Calculated properties

| crystal | symmetry | case | method | remark | result |
|---|---|---|---|---|---|
| PdAsO4 | I41md | - | DFT (PBEsol) | - | bulk modulus B0 178 GPa |
| Ag2CdGeS4 | Pmn21 | Bi substituting for Cd, 1 in 4 | PET-OMat-S (machine-learned potential) | - | energy of substitution 1.4 eV |
| tetragonal GaGeMn | I4/mmm | - | DFT (PBEsol) | - | electronic DOS in a window of about ±0.2 eV centered on the Fermi energy 0.602 states/eV per atom; degree of spin polarisation around EF -55.37 %; isotropic shear modulus μ (Hill approximation) 67.41 GPa; isotropic Young's modulus in the Voigt–Reuss–Hill (VRH) scheme 172.9 GPa; elastic stiffness constant C11 186.3 GPa; elastic stiffness constant C12 121.9 GPa |
| IrInO4 | P2/c | neutral Ir vacancy, 24-atom cell | DFT (PBEsol) | - | electronic DOS in a window of about ±0.4 eV centered on the Fermi energy 0.663 states/eV per atom |
| orthorhombic Al2AsP | Pca2_1 | substitutional S impurity at the As site, 1/8 substitution | hybrid DFT (HSE06) | doubtful | computed widest band gap in the vicinity of the Fermi level 0.553 eV |
| rhombohedral Mo2Ru5 | R-3m | - | DFT-LDA | - | electronic DOS in a window of about ±0.4 eV centered on the Fermi energy 1.134 states/eV per atom |
| orthorhombic CaO8SrY4 | Amm2 | - | DFT-LDA | - | volume 14 Å³ per atom |
| tavorite-type FFeO4S | C2/c | substitutional Sn impurity at the Fe site, 1/4 substitution | r2SCAN+rVV10 | not the ground state | net spin magnetic moment per cell 14 Bohr magnetons; maximum site-projected spin moment 3.985 Bohr magnetons |
| rhombohedral As2CaTa | R-3m | substitutional Ba impurity at the Ca site, 1/7 substitution | DFT (r2SCAN) | - | electronic DOS in a window of about ±0.4 eV centered on the Fermi energy 0.416 states/eV per atom |
| rhombohedral GeNTi2 | R-3m | - | DFT (PBEsol) | - | bulk modulus B0 173 GPa |
| rhombohedral InSTi2 | R3m | - | hybrid DFT (HSE06) | doubtful: it includes the strain energy of another functional's geometry | E_f -0.8 eV/atom |
| HfZr3TiN5 | I4mm | S substituting for N (next to 4 Hf and 2 Zr), 1 in 25 | r2SCAN+D3(BJ) | - | electronic DOS in a window of about ±0.4 eV centered on the Fermi energy 0.362 states/eV per atom |
| rhombohedral Ag2Al2Co | R3m | - | EAM (force field) | - | elastic stiffness constant C44 32.80 GPa; νH 0.352; longitudinal acoustic velocity (polycrystalline average) 4.981 km/s; transverse acoustic velocity vT in polycrystalline form 2.381 km/s; Debye temperature from elastic wave velocities 318.7 K |
| monoclinic PtSeTe | P2_1/m | (001) surface, 13.6 Å thick film | DFT-LDA | - | workfunction 5.1 eV |
| orthorhombic Ba2Ga3Pt4Sb | C222 | neutral Sb-on-Pt antisite defect (site 1 of 3), 30 atoms/cell | AM05 | - | electronic DOS in a window of about ±0.4 eV centered on the Fermi energy 0.422 states/eV per atom |
| tetragonal AgRh2Si | P4/mmm | (110) surface, 4.0 Å thick film | MACE-MPA-0 (machine-learned potential) | - | E_surf 1.5 J/m2 |
| Li3BiO4 | P2/c | F substituting for O (6-fold site), 4.17% F | DFT (r2SCAN) | - | cell parameter a 5.210 Å; lattice parameter b 6.275 Å; c 5.309 Å; average distance from the dopant site to its 6 nearest neighbors 2.226 Å; lattice volume change on a per-atom basis 1.173 % |
| monoclinic Cd2O8Si2Sn | C2/m | substitutional F impurity at the O site (site 2 of 4), 1/16 substitution | hybrid DFT (HSE06) | - | computed widest band gap in the vicinity of the Fermi level 1.822 eV; computed gap between the highest occupied and lowest unoccupied levels 0.000 eV |
| PtPdTe2Se2 | Pc | P substituting for Te (next to 1 Pd, 2 Pt and 1 Se), 1 in 8 | hybrid DFT (HSE06) | doubtful: it includes the strain energy of another functional's geometry | energy of substitution -0.2 eV |
| pseudobrookite-type magnesium dititanate | - | substitutional S impurity at the O site (next to 1 Mg and 3 Ti), 1/30 substitution | DFT (PBEsol) | - | energy of substitution 4.6 eV |
| Ba2SrReO6 | C2/m | (010) surface, 6.0 Å film | DFT (r2SCAN) | - | ⟨dNN⟩ 2.097 Å; vertical distance between the film's topmost and bottommost nuclei 4.777 Å; minimum nearest-neighbour distance 1.793 Å |
| trigonal S5SeSn3 | P31m | - | r2SCAN+D3(BJ) | - | E_f -0.6 eV/atom |
| CsFeI2Br | C2/m | - | HISS | doubtful: it relaxed to a cell whose proportions differ from the given one's by over 8% | net spin moment 0.8 μB/atom |
| orthorhombic As2Ga3P | C222_1 | (110) surface, 10.6 Å thick film | DFT (PBEsol) | - | ionization energy 5.1 eV |
| monoclinic Al4As3In4Sb5 | Cm | neutral Cu interstitial, 32-atom supercell, elemental reference states | DFT (r2SCAN) | - | E_f 1.7 eV |
| SrMg3La2 | P4/mmm | (110) surface, 11.3 Å film | hybrid DFT (HSE06) | doubtful: it includes the strain energy of another functional's geometry | E_surf 0.7 J/m2 |
| Co3Al4 | R3m | - | optPBE-vdW | - | electronic DOS in a window of about ±0.4 eV centered on the Fermi energy 0.804 states/eV per atom; degree of spin polarisation around EF -32.01 %; maximum site-projected spin moment 1.278 Bohr magnetons |
| SrCuAs | P63/mmc | (11-20) surface, 6.3 Å film | PET-MAD-S 1.6 (machine-learned potential) | - | E_surf 1.0 J/m2 |
| Fe2Ni3Al3 | Amm2 | - | DFT (PBEsol) | - | Debye temperature from elastic wave velocities 442.2 K |
| trigonal Cl6LiRb2Ti | P-3m1 | (10-10) surface, 18.1 Å thick film | DFT (r2SCAN) | - | ionization energy 4.0 eV |
| monoclinic Al4AsIn4P7 | Pm | substitutional Ga impurity at the In site (site 3 of 4), 1/8 substitution | hybrid DFT (HSE06) | - | computed widest band gap in the vicinity of the Fermi level 1.961 eV; computed gap between the highest occupied and lowest unoccupied levels 1.961 eV |
| Mg2IrSi2 | P4/mbm | (100) surface, 15.5 Å film | DFT (PBEsol) | - | electronic DOS in a window of about ±0.2 eV centered on the Fermi energy 0.383 states/eV per atom |